Simulation summary

We ran DFT-r2SCAN on Am1 Li6 O6 (R-3m, #166) and found that its magnetic moment is 0.00 μB/atom.

When Ca1 O6 Ru1 Ti1 (P-3, #147) is calculated with DFT-r2SCAN, the magnetic moment is 0.22 μB/atom.

When K4La3PuTe8 (R-3m) is calculated with r2SCAN+rVV10, the magnetic moment is 0.31 μB/atom.

When C3 Ge2 N3 V8 (P-3m1, #164) is calculated with DFT-r2SCAN, the magnetic moment is 0.00 μB/atom.

When Li1 O8 Ru2 Tl1 (R-3, #148) is calculated with DFT-r2SCAN, the magnetic moment is 0.17 μB/atom.

When FePd3Pt2 (Cmmm) is calculated with DFT-r2SCAN, the magnetic moment is 0.83 μB/atom.

When Co2 Fe2 Ni3 (C2/m, #12) is calculated with DFT-r2SCAN, the magnetic moment is 1.64 μB/atom.

When Fe1 Ni14 P1 (P4/mmm, #123) is calculated with DFT-r2SCAN, the magnetic moment is 0.74 μB/atom.

We ran DFT-r2SCAN on Ba2 O3 Ru1 (Immm, #71) and found that its magnetic moment is 0.00 μB/atom.

We ran DFT-r2SCAN on Cs2 F7 Np2 O4 P1 (P21/c, #14) and found that its magnetic moment is 0.38 μB/atom.

We ran DFT-r2SCAN on FeGaAl (I4mm) and found that its magnetic moment is 0.00 μB/atom.

We ran DFT-r2SCAN on Fe3 Ni1 P2 (Pmc21, #26) and found that its magnetic moment is 0.68 μB/atom.

When CsNaNpBr6 (P-31c) is calculated with r2SCAN+rVV10, the magnetic moment is 0.33 μB/atom.

When Br8 Cu3 Np1 (R-3m, #166) is calculated with r2SCAN+rVV10, the magnetic moment is 0.17 μB/atom.

We ran r2SCAN+U on Ba1 Ca1 Fe1 O6 Sr1 (F-43m, #216) and found that its magnetic moment is 0.40 μB/atom.

We ran DFT-r2SCAN on Am2 F8 Fr1 (C2/m, #12) and found that its magnetic moment is 1.00 μB/atom.